{"compound": "gaseous OsMe", "system": "name: methylosmium", "method": "binary-encounter-Bethe (BEB) theory on G0W0 levels//ωB97X-D3(BJ)", "remark": "not checked against measurements", "Maxwellian EII rate coefficient at kT_e = 2 eV [m³/s]": 1.2e-15, "Maxwellian EII rate coefficient at kT_e = 3 eV [m³/s]": 6.1e-15, "Maxwellian EII rate coefficient at kT_e = 5 eV [m³/s]": 2.7e-14, "Maxwellian EII rate coefficient at kT_e = 10 eV [m³/s]": 1.1e-13}
{"compound": "gaseous SiF3(OEt)", "system": "name: ethoxytrifluorosilane", "method": "binary-encounter-Bethe (BEB) theory on G0W0 levels//ωB97X-D3(BJ)", "remark": "not checked against measurements", "Maxwellian EII rate coefficient at kT_e = 2 eV [m³/s]": 6.4e-17, "Maxwellian EII rate coefficient at kT_e = 3 eV [m³/s]": 8.5e-16, "Maxwellian EII rate coefficient at kT_e = 5 eV [m³/s]": 8.4e-15, "Maxwellian EII rate coefficient at kT_e = 10 eV [m³/s]": 6e-14}
{"compound": "gaseous Zr(OMe)4(OH2)", "system": "name: aquatetramethoxozirconium", "method": "binary-encounter-Bethe (BEB) theory on G0W0 levels//ωB97X-D3(BJ)", "remark": "not checked against measurements", "Maxwellian EII rate coefficient at kT_e = 2 eV [m³/s]": 6e-16, "Maxwellian EII rate coefficient at kT_e = 3 eV [m³/s]": 5e-15, "Maxwellian EII rate coefficient at kT_e = 5 eV [m³/s]": 3.3e-14, "Maxwellian EII rate coefficient at kT_e = 10 eV [m³/s]": 1.8e-13}
{"compound": "gaseous Zr(SiMe3)(OMe)3", "system": "name: trimethoxo(trimethylsilyl)zirconium", "method": "binary-encounter-Bethe (BEB) theory on Hartree-Fock orbitals with an ωB97M-V threshold", "remark": "not checked against measurements", "Maxwellian EII rate coefficient at kT_e = 2 eV [m³/s]": 1.1e-15, "Maxwellian EII rate coefficient at kT_e = 3 eV [m³/s]": 6.9e-15, "Maxwellian EII rate coefficient at kT_e = 5 eV [m³/s]": 4e-14, "Maxwellian EII rate coefficient at kT_e = 10 eV [m³/s]": 2e-13}
{"compound": "gaseous AsH2(NHMe)", "system": "name: (methylamino)arsine", "method": "binary-encounter-Bethe (BEB) theory on G0W0 levels//ωB97X-D3(BJ)", "remark": "not checked against measurements", "Maxwellian EII rate coefficient at kT_e = 2 eV [m³/s]": 3.6e-16, "Maxwellian EII rate coefficient at kT_e = 3 eV [m³/s]": 2.7e-15, "Maxwellian EII rate coefficient at kT_e = 5 eV [m³/s]": 1.6e-14, "Maxwellian EII rate coefficient at kT_e = 10 eV [m³/s]": 8e-14}
{"compound": "gaseous GaCl", "system": "name: gallium monochloride", "method": "binary-encounter-Bethe (BEB) theory on G0W0 levels//ωB97X-D3(BJ)", "remark": "not checked against measurements", "Maxwellian EII rate coefficient at kT_e = 2 eV [m³/s]": 2.6e-16, "Maxwellian EII rate coefficient at kT_e = 3 eV [m³/s]": 2e-15, "Maxwellian EII rate coefficient at kT_e = 5 eV [m³/s]": 1.2e-14, "Maxwellian EII rate coefficient at kT_e = 10 eV [m³/s]": 5.7e-14}
{"compound": "gaseous BHBr2", "system": "name: dibromoborane", "method": "binary-encounter-Bethe (BEB) theory on G0W0 levels//ωB97X-D3(BJ)", "remark": "not checked against measurements", "Maxwellian EII rate coefficient at kT_e = 2 eV [m³/s]": 2.6e-16, "Maxwellian EII rate coefficient at kT_e = 3 eV [m³/s]": 2.4e-15, "Maxwellian EII rate coefficient at kT_e = 5 eV [m³/s]": 1.6e-14, "Maxwellian EII rate coefficient at kT_e = 10 eV [m³/s]": 8.1e-14}
{"compound": "gaseous SbCl2", "system": "name: antimony dichloride", "method": "binary-encounter-Bethe (BEB) theory on G0W0 levels//ωB97X-D3(BJ)", "remark": "not checked against measurements", "Maxwellian EII rate coefficient at kT_e = 2 eV [m³/s]": 4.3e-16, "Maxwellian EII rate coefficient at kT_e = 3 eV [m³/s]": 3.2e-15, "Maxwellian EII rate coefficient at kT_e = 5 eV [m³/s]": 2e-14, "Maxwellian EII rate coefficient at kT_e = 10 eV [m³/s]": 9.4e-14}